Within r2SCAN with spin–orbit coupling, YBiS3 (space group P21/m) is found to have an intrinsic thermopower along the most conductive direction at 900 K of -408 uV/K, a thermopower S at 900 K (undoped, direction of second-highest electrical conductivity) of 349 uV/K and an undoped Seebeck coefficient along the third-best conducting direction at 900 K of 899 uV/K.

Within r2SCAN with spin–orbit coupling, Ca3Al2P4 (space group C2/c) is found to have a S (undoped, 900 K) of 220 uV/K.

Within r2SCAN with spin–orbit coupling, Y3O3S (space group R-3) (remark: The undoped crystal's own electrons and holes change the coefficient by 10 μV/K or more up to 10¹⁸ per cm³ at 600 K and up to 10¹⁹ at 900 K, and the second set's often at heavier doping and lower temperature too. Those values, of which some even have their sign reversed, hang on the gap, and on giving electrons and holes the same relaxation time. r2SCAN usually makes a gap too narrow. HSE06 gives these bands a gap of 1.39 eV) is found to have an a-axis Seebeck coefficient α_a (undoped, T = 600 K) of -584 uV/K, an a-axis Seebeck coefficient α_a (undoped, T = 900 K) of -420 uV/K, an intrinsic S_cc(600 K) of -625 uV/K and an intrinsic S_cc(900 K) of -434 uV/K.

Al2Te5 (space group I4/m) was studied in r2SCAN with spin–orbit coupling (remark: The undoped crystal's own electrons and holes change the coefficient by 10 μV/K or more up to 10¹⁸ per cm³ at 900 K, and the second set's often at heavier doping and lower temperature too. Those values hang on the gap, and on giving electrons and holes the same relaxation time. r2SCAN usually makes a gap too narrow. HSE06 gives these bands a gap of 1.58 eV), where its a-axis Seebeck coefficient α_a (undoped, T = 900 K) equals 50 uV/K and its intrinsic S_cc(900 K) equals -401 uV/K.

Within r2SCAN with spin–orbit coupling, CuInGeSe4 (space group I-4) (remark: The undoped crystal's own electrons and holes change the coefficient by 10 μV/K or more up to 10¹⁸ per cm³ at 900 K, and the second set's often at heavier doping and lower temperature too. Those values hang on the gap, and on giving electrons and holes the same relaxation time. r2SCAN usually makes a gap too narrow. HSE06 gives these bands a gap of 1.64 eV) is found to have a S (undoped, 600 K) of -608 uV/K and a S (undoped, 900 K) of -408 uV/K.

IrSe2 (space group Pnma) was studied in r2SCAN with spin–orbit coupling (remark: The undoped crystal's own electrons and holes change the coefficient by 10 μV/K or more up to 10²¹ per cm³ at 300 K, up to 10²¹ at 600 K and up to 10²¹ at 900 K, and the second set's often at heavier doping and lower temperature too. Those values hang on the overlap, and on giving electrons and holes the same relaxation time. r2SCAN can close a real gap. HSE06 gives these bands no gap), where its a-axis Seebeck coefficient α_a (undoped, T = 300 K) equals 30 uV/K, its a-axis Seebeck coefficient α_a (undoped, T = 600 K) equals 36 uV/K, its a-axis Seebeck coefficient α_a (undoped, T = 900 K) equals 41 uV/K, its undoped thermopower at 300 K with ∇T along b equals 11 uV/K, its undoped thermopower at 600 K with ∇T along b equals 1 uV/K and its undoped thermopower at 900 K with ∇T along b equals -11 uV/K.

Within r2SCAN with spin–orbit coupling, BaCu2O4 (space group I41/a) (remark: The undoped crystal's own electrons and holes change the coefficient by 10 μV/K or more up to 10¹⁸ per cm³ at 600 K and up to 10²⁰ at 900 K, and the second set's often at heavier doping and lower temperature too. Those values hang on the gap, and on giving electrons and holes the same relaxation time. r2SCAN usually makes a gap too narrow. HSE06 gives these bands a gap of 2.22 eV; The holes are so heavy that they may hop rather than move in bands, which the calculation assumes) is found to have an a-axis Seebeck coefficient α_a (undoped, T = 600 K) of 171 uV/K, an a-axis Seebeck coefficient α_a (undoped, T = 900 K) of 69 uV/K, an intrinsic S_cc(600 K) of 300 uV/K and an intrinsic S_cc(900 K) of 165 uV/K.

Within HSE06 with spin–orbit coupling, antiperovskite Sc3InC is found to have a S (undoped, 300 K) of -33 uV/K, a S (undoped, 600 K) of -28 uV/K and a S (undoped, 900 K) of -13 uV/K.